Relaxed structures from a DFT study of the aqueous cleavage of the In-As bond of In(OH)2(H2O)-AsH2 (a cluster model of InAs) by water; 6 further explicit waters, hydrolysis

They can include metastable forms and fragments. Learned potentials proposed many of the starting structures.

The reactants' complex (1 As, 20 H, 1 In and 10 O atoms, singlet), relaxed in B3LYP-D4 in a continuum of water:
32
pbc="F F F"
O -0.705 2.52 1.836
In 0.421 0.805 2.254
O 1.745 0.889 0.606
O -0.998 -0.689 1.415
As 1.138 0.007 4.613
O -1.583 2.567 -0.692
O 2.298 -1.362 -0.66
O -1.56 -1.797 -2.068
O 0.029 -2.725 0.04
O 0.837 1.827 -1.769
O -2.672 0.164 -0.521
O 0.855 -0.716 -2.97
H -1.369 2.672 2.525
H 2.567 1.328 0.875
H -1.653 -0.337 0.753
H -0.574 -1.48 0.964
H 2.223 1.079 4.688
H 2.097 -1.018 4.01
H -0.748 2.344 -1.174
H -1.295 2.605 0.265
H 3.22 -1.626 -0.526
H 2.162 -0.512 -0.139
H -2.065 -1.094 -1.59
H -2.201 -2.259 -2.629
H -0.532 -2.563 -0.751
H 0.91 -2.353 -0.207
H 0.788 0.991 -2.288
H 1.195 1.531 -0.89
H -2.344 1.105 -0.649
H -3.62 0.224 -0.331
H 1.451 -1.022 -2.251
H -0.017 -1.106 -2.738

The products' complex (1 As, 20 H, 1 In and 10 O atoms, singlet), relaxed in B3LYP-D4 in a continuum of water:
32
pbc="F F F"
O 0.398 1.915 1.773
In 0.74 0.588 0.242
O 2.425 -0.596 0.297
O -0.959 -0.754 0.185
As 0.951 -1.355 3.438
O -0.331 -2.564 -1.603
O 0.521 1.445 -1.637
O -1.571 3.635 1.245
O -1.86 2.757 -1.366
O 0.417 -0.606 -3.388
O 1.923 -3.179 -0.147
O -3.144 0.527 -0.565
H 0.358 1.404 2.599
H 2.825 -0.537 1.179
H -1.809 -0.294 -0.099
H -0.791 -1.486 -0.494
H 0.704 -2.074 4.762
H 2.442 -1.676 3.44
H 0.491 -2.878 -1.151
H -0.019 -1.937 -2.302
H 1.258 2.045 -1.834
H -0.976 2.338 -1.531
H -1.208 4.523 1.374
H -0.834 3.01 1.5
H -1.768 3.168 -0.473
H 0.601 -2.579 2.601
H 0.497 0.179 -2.778
H 1.301 -0.723 -3.766
H 1.608 -3.54 0.696
H 2.131 -2.221 0.053
H -3.574 0.098 -1.32
H -2.746 1.367 -0.929

An intermediate (1 As, 20 H, 1 In and 10 O atoms, singlet), relaxed in B3LYP-D4 in a continuum of water:
32
pbc="F F F"
O -0.343 0.346 2.536
In 0.747 -0.032 0.791
O 2.331 -1.389 0.774
O -0.633 -1.764 0.368
As 2.368 2.175 1.408
O 0.024 -2.902 -1.964
O 0.137 0.864 -1.014
O -1.683 2.608 2.168
O -2.345 1.758 -0.398
O -0.516 -0.5 -3.2
O 2.721 -2.78 -1.443
O -3.122 -0.8 0.034
H -0.982 -0.369 2.676
H 3.14 -0.942 1.063
H -1.574 -1.45 0.267
H -0.407 -2.236 -0.485
H 3.734 1.922 1.993
H 1.858 3.187 2.402
H 1.009 -2.897 -1.871
H -0.182 -2.103 -2.507
H 0.72 1.611 -1.219
H -1.429 1.488 -0.679
H -2.401 2.652 2.817
H -1.197 1.752 2.366
H -2.207 2.133 0.503
H 2.753 3.106 0.287
H -1.465 -0.359 -3.337
H -0.285 0.039 -2.389
H 3.195 -2.218 -2.074
H 2.622 -2.221 -0.615
H -3.664 -0.844 0.836
H -2.923 0.167 -0.097

The products' complex (1 As, 20 H, 1 In and 10 O atoms, singlet), relaxed in B3LYP-D4 in a continuum of water:
32
pbc="F F F"
O 1.059 1.522 -0.351
In 0.488 -0.514 -0.699
O -0.09 -2.54 -0.542
O -1.695 0.157 -0.941
As -2.78 0.973 2.558
O 2.389 1.023 1.87
O 0.855 -0.444 -2.794
O 2.646 -1.083 -0.052
O 2.051 -3.65 0.511
O -1.61 -0.053 -3.648
O 0.15 -0.536 1.599
O -1.282 2.747 -0.216
H -0.343 2.391 -0.217
H -0.27 -2.888 -1.428
H -1.738 1.111 -0.672
H -1.852 0.148 -1.922
H -2.745 2.489 2.695
H -3.633 0.773 3.803
H 1.977 1.421 1.048
H 2.683 1.758 2.428
H 1.216 -1.291 -3.095
H 1.172 -3.337 0.129
H 2.609 -2.022 0.275
H 2.882 -0.526 0.717
H 1.87 -3.86 1.439
H -3.967 0.979 1.607
H -0.633 -0.201 -3.449
H -1.652 0.786 -4.131
H -0.697 -0.13 1.885
H 0.862 0.024 1.988
H -1.491 2.924 0.713
H 1.57 1.846 -1.109

The reactants' complex (1 As, 20 H, 1 In and 10 O atoms, singlet), relaxed in B3LYP-D4 in a continuum of water:
32
pbc="F F F"
O 0.017 2.784 0.821
In 0.409 0.545 1.562
O 2.067 0.628 0.271
O -1.432 0.038 0.608
As 0.511 1 4.12
O -1.99 -2.161 2.048
O 2.404 -0.625 -1.972
O -1.431 -1.301 -1.636
O 0.871 -2.691 -0.992
O -0.099 2.853 -1.852
O 0.737 -1.783 1.553
O 0.12 0.455 -3.099
H -0.075 2.814 -0.174
H -0.898 3.272 -2.206
H -2.014 0.812 0.576
H -1.947 -1.299 1.549
H -0.399 -0.191 4.415
H -0.668 1.969 4.05
H -2.217 -1.915 2.957
H -0.044 1.969 -2.307
H 3.335 -0.598 -2.237
H 2.333 -0.117 -1.096
H -1.494 -0.779 -0.773
H -2.32 -1.637 -1.821
H -0.002 -2.335 -1.28
H 1.517 -2.074 -1.408
H -0.816 3.133 1.175
H 2.34 1.552 0.17
H -0.138 -2.127 1.848
H 0.839 -2.133 0.624
H 0.999 0.107 -2.823
H -0.516 -0.165 -2.672
